Computed values

[SG4] NbW3MoC5 (niobium tungsten molybdenum carbide) [P3m1], neutral vacant carbon site (site 3 of 5), supercell size: 40 atoms: D(E) averaged from about 0.4 eV below to about 0.4 eV above E_F = 0.306 states/eV per atom
[DFT-PBEsol] Ru2GaB [P21/m], Si substituting for Ga, 1 in 8: D(E) averaged from about 0.4 eV below to about 0.4 eV above E_F = 0.428 states/eV per atom
[DFT-PBEsol] Nb4ZnSnC2 (niobium zinc tin carbide) [P-6m2], neutral tin on the niobium site (site 1 of 2), supercell size: 32 atoms: D(E) averaged from about 0.4 eV below to about 0.4 eV above E_F = 0.507 states/eV per atom
[DFT-r2SCAN] Hf3Nb3TiC7 (hafnium niobium titanium carbide) [Cm], neutral vacant hafnium site (site 1 of 3), supercell size: 42 atoms: D(E) averaged from about 0.4 eV below to about 0.4 eV above E_F = 0.268 states/eV per atom